Formula; Symmetry; System; Method; Remark; Result; experiment
Li4TaNb3O12; R3; -; PBEsol; -; "ρ_calc 5.369 g cm⁻³; average nearest-neighbour interatomic distance 1.924 Å; cell parameter a 5.135 Å; lattice constant c 27.61 Å; average nearest-neighbor distance around Nb (CN = 6) 1.994 Å; average nearest-neighbor distance around Ta (CN = 6) 1.997 Å"; -
trigonal AlAsIn₂P₂; P3̄m1, #164; neutral P-on-As antisite, periodic cell with 24 atoms; LDA; -; mean density of states in a window of roughly ±0.4 eV centred on EF 0.408 states/eV per atom; -
trigonal indium aluminum nitride (InAlN₂); P3m1, #156; (112̄0)-oriented surface, 8.3 Å thick film; PBEsol; -; electron affinity χ 4.3 eV; -
rhombohedral yttrium sesquioxide; R3̄c, #167; (0001)-oriented surface, 10.0 Å thick film; LDA; -; calculated minimum vertical band gap 2.697 eV; bulk Y2O3 (Ia-3): band gap = 5.8 eV
tetragonal lithium manganese arsenide (LiMnAs); P4/nmm, #129; -; LDA; "not the ground state; doubtful: it includes the strain energy of another functional's geometry"; ΔEf -0.3 eV/atom; -
rhombohedral AsClTa; R3m, #160; -; r2SCAN; -; "mean density of states in a window of roughly ±0.2 eV centred on EF 0.471 states/eV per atom; average Fermi velocity 4.078 10⁵ m/s"; -
LiGaMo2O8; P-1; neutral O vacancy (site 4 of 8), 24-atom cell, from the pure elements; PBEsol; -; defect formation energy 4.4 eV; -
Ge4Si3C; P3m1; neutral Ge-on-Si antisite (site 3 of 3), 32-atom cell, from the pure elements; PBE; -; defect formation energy 0.1 eV; -
rhombohedral indium aluminum sulfide (InAlS₃); R3c, #161; Ge dopant on an In site, 1 of 6 replaced; PBEsol; doubtful; "M_tot per cell 0.196 Bohr magnetons; maximum atom-resolved spin moment 0.036 Bohr magnetons"; -
hexagonal cesium lutetium sulfide (CsLuS₂); P6₃/mmc, #194; (112̄0)-oriented surface, 3.9 Å thick film; PBEsol; -; "average nearest-neighbour interatomic distance 2.767 Å; vertical distance between the film's topmost and bottommost nuclei 2.839 Å; minimum distance between any two atoms 2.531 Å"; -
orthorhombic tantalum tungsten molybdenum selenide (TaWMo₂Se₈); Pmm2, #25; -; GFN1-xTB (tight binding); -; mean density of states in a window of roughly ±0.4 eV centred on EF 0.309 states/eV per atom; -
trigonal Mg-Ag compound MgAg; P3m1, #156; -; PBEsol; -; "cell parameter a 3.014 Å; lattice constant c 28.09 Å"; -
NbSTe; R3m; sheet, 2 layers; PBE+D3(BJ); -; "average nearest-neighbour interatomic distance 2.572 Å; z_max − z_min of the atomic positions 9.660 Å; mean interlayer d-spacing 6.276 Å"; -
trigonal S₃SeSn₂; P3m1, #156; I dopant on a S site (site 2 of 6), x_I = 5.56%; PBE+D3; doubtful; "M_tot per cell 0.000 Bohr magnetons; maximum atom-resolved spin moment 0.000 Bohr magnetons"; -
B27 titanium monosilicide; -; neutral Ti vacancy, periodic cell with 32 atoms; LDA; -; mean density of states in a window of roughly ±0.4 eV centred on EF 0.503 states/eV per atom; -
orthorhombic Mo-Pt compound MoPt₂; Immm, #71; -; SevenNet-l3i5 (machine-learned potential); -; ΔEf -0.4 eV/atom; -